Computed values

According to HSE06 hybrid DFT, W substituting for Hf paired with interstitial H in m-hafnium dioxide (charge 0, spin 1/2, about C1 symmetry, nucleus: W with 1 H at 1.64 Å and 7 O at 2.01 to 2.23 Å, part of the defect and with the most spin) (remark: transition-metal guests' couplings missed their lab check; the orbital term is left out, and may be large; the isotropic part lacks core polarization; in a test radical the isotropic part was over 25% off the all-electron value) has a dipolar hyperfine constant T(¹⁸³W) (A∥ = A_iso + 2T) of -32.7 MHz.